First-principles data

formula & system & functional & remark & result \\
\hline
gaseous ZnHI & name: hydridoiodozinc & B2GP-PLYP-D3(BJ)//ωB97X-D3(BJ) & not checked against measurements & vertical ionization energy 9.66 eV; adiabatic ionization energy 9.51 eV; adiabatic electron affinity 0.44 eV \\
gaseous MoHF3 & name: trifluorohydridomolybdenum & CCSD(T)//ωB97X-D3(BJ) & not checked against measurements & vertical ionization energy 9.88 eV; adiabatic ionization energy 9.54 eV; vertical electron affinity 0.54 eV; adiabatic electron affinity 1.51 eV; anion vertical detachment energy 2.56 eV \\
gaseous ReO(OMe) & name: methoxooxorhenium & r2SCAN-D4//ωB97X-D3(BJ) & not checked against measurements & vertical ionization energy 7.90 eV; adiabatic ionization energy 7.84 eV; vertical electron affinity 1.34 eV; adiabatic electron affinity 1.54 eV; anion vertical detachment energy 1.79 eV \\
gaseous SnI & name: tin monoiodide & ωB97M-V//ωB97X-D3(BJ) & not checked against measurements & vertical ionization energy 7.06 eV; adiabatic ionization energy 7.03 eV; adiabatic electron affinity 1.48 eV \\
gaseous InH2(NMe2) & name: (dimethylamido)dihydridoindium & B2GP-PLYP-D3(BJ)//ωB97X-D3(BJ) & not checked against measurements & vertical ionization energy 7.87 eV; adiabatic ionization energy 7.39 eV; adiabatic electron affinity 0.37 eV; anion vertical detachment energy 1.09 eV \\
gaseous GaOBr & name: bromooxogallium & r2SCAN-D4//ωB97X-D3(BJ) & not checked against measurements & vertical ionization energy 10.11 eV; adiabatic ionization energy 9.90 eV; vertical electron affinity 0.90 eV; adiabatic electron affinity 1.93 eV; anion vertical detachment energy 3.00 eV \\
gaseous Y(SiH3)3 & name: tris(silyl)yttrium & r2SCAN-D4//ωB97X-D3(BJ) & not checked against measurements & vertical ionization energy 8.00 eV; adiabatic ionization energy (the cation is rearranged) 6.24 eV; vertical electron affinity 1.66 eV; adiabatic electron affinity 1.85 eV; anion vertical detachment energy 1.90 eV \\
gaseous NbF2Cl3 & name: trichlorodifluoroniobium & B2GP-PLYP-D3(BJ)//ωB97X-D3(BJ) & not checked against measurements & vertical ionization energy 12.29 eV; adiabatic ionization energy 10.66 eV; vertical electron affinity 1.88 eV; adiabatic electron affinity 2.96 eV; anion vertical detachment energy 3.34 eV \\
gaseous TiCl4(PH3) & name: tetrachloro(phosphine)titanium & B2GP-PLYP-D3(BJ)//ωB97X-D3(BJ) & not checked against measurements & vertical ionization energy 10.02 eV; vertical electron affinity 2.05 eV; adiabatic electron affinity 2.55 eV; anion vertical detachment energy 2.89 eV \\
gaseous Si(OH)2(OMe)2 & name: dihydroxydimethoxysilane & ωB97M-V//ωB97X-D3(BJ) & not checked against measurements & vertical ionization energy 10.69 eV; adiabatic ionization energy 9.78 eV \\
gaseous OsF5 & name: osmium pentafluoride & B2GP-PLYP-D3(BJ)//ωB97X-D3(BJ) & not checked against measurements & vertical ionization energy 11.56 eV; adiabatic ionization energy 11.07 eV; vertical electron affinity 3.43 eV; adiabatic electron affinity 4.05 eV; anion vertical detachment energy 4.97 eV \\
gaseous InMeEt & name: ethyl(methyl)indium & PBE0-D3(BJ)//ωB97X-D3(BJ) & not checked against measurements & vertical ionization energy 6.67 eV; adiabatic ionization energy 5.73 eV; vertical electron affinity 0.73 eV; adiabatic electron affinity 1.17 eV; anion vertical detachment energy 1.37 eV \\
gaseous Ir(EtCp)(CO) & name: carbonyl(ethylcyclopentadienyl)iridium & PBE0-D3(BJ)//ωB97X-D3(BJ) & not checked against measurements; a ground state's spin is unsure & vertical ionization energy 6.96 eV; adiabatic ionization energy 6.69 eV; vertical electron affinity 1.23 eV; adiabatic electron affinity 1.54 eV \\
gaseous SnH3(SMe) & name: trihydrido(methanethiolato)tin & CCSD(T)//ωB97X-D3(BJ) & not checked against measurements & vertical ionization energy 8.95 eV; adiabatic ionization energy 8.63 eV; adiabatic electron affinity 0.17 eV; anion vertical detachment energy 1.48 eV \\
gaseous Ni(CO)2(PH3) & name: dicarbonyl(phosphine)nickel & B2GP-PLYP-D3(BJ)//ωB97X-D3(BJ) & not checked against measurements; the double hybrid and the other functionals disagree & vertical ionization energy 9.25 eV; adiabatic ionization energy 8.78 eV \\
gaseous ZnEt2(SMe2) & name: (dimethyl sulfide)diethylzinc & PBE0-D3(BJ)//ωB97X-D3(BJ) & not checked against measurements & vertical ionization energy 7.79 eV; adiabatic ionization energy 7.00 eV \\